formula; theory; result
substitutional As on Si site 3 (2 Ti, 1 Ge and 2 Si neighbors) in plane 1 of the amorphous Ti0.62(Si,Ge)0.38/Si0.5Ge0.5 interface (sample 1); PET-MAD (a learned potential, unrelaxed); dopant segregation energy referenced to the bulk -0.598 eV
substitutional Al on Ge site 3 of plane 3, with 3 Ge and 1 Si nearest neighbors, in sample 4 of an amorphous Ti0.33(Si,Ge)0.67 contact to Si0.5Ge0.5; r2SCAN (VASP, relaxed); "dopant segregation energy referenced to the bulk -0.818 eV; electron Schottky barrier shift ΔφBn 0.492 eV; V_doped − V_undoped 0.473 Å3"
B for Ge in plane 3 (site 3, with 2 Ge and 2 Si as neighbours) at a contact of amorphous Ti0.50(Si,Ge)0.50 on Si0.5Ge0.5, sample 3; PET-MAD (a learned potential, unrelaxed); dopant segregation energy referenced to the bulk 0.129 eV
Sb-for-Si substitution at plane 5, site 1 (4-fold coordinated by Si) in a-Mo0.33Si0.67-on-Si contact sample 3; r2SCAN (VASP, relaxed, spin orbit: False); "dopant segregation energy referenced to the bulk -0.458 eV; electron Schottky barrier shift ΔφBn -1.22 eV; V_doped − V_undoped 8.70 Å3"